Within PBE0-D3(BJ) on r2SCAN+rVV10 geometries, the reaction As-Se + H2 → As-H + H-Se of one molecule with one As-Se bond in amorphous phase of As<sub>2</sub>Se<sub>3</sub> (single reaction site picked for a low TS: breaking bond 2.44 Å, first shell of attacked As 3 Se, first shell of leaving Se 2 As, angle at leaving atom 84°) (remark: the same calculation in r2SCAN+rVV10 missed its lab check on reaction energies; a learned potential made the glass) is found to have a ΔE<sub>r</sub> with respect to the isolated gas molecule and the empty glass host (exothermic if < 0) of 0.14 eV.
Within HSE06 ΔSCF on r2SCAN geometries, an In atom (with a share of the trapped electrons; neighbours O at 2.14, 2.18 and 2.33 Å; nearest metal Zn at 2.70 Å; 1.86 Å from the defect) at an O vacancy holding one H (charge -1; as H on metal; the missing O was bonded to 1 In, 1 Ga and 1 Zn; nearest metals Zn at 1.7 Å, In at 1.9 Å, Ga at 2.3 Å, Ga at 2.6 Å and Ga at 3.1 Å) in amorphous InGaZnO4 (remark: not checked against measurements; a learned potential made the glass; it may ionize in a larger cell; metals trap two of the electrons, and in HSE06 such forms are almost never as stable as charge +1; without the cell's charged background, about 0.2 eV higher per unit of positive charge) is found to have an In 3d XPS binding energy shift vs. the mean over In atoms in the defect-free film of -0.90 eV.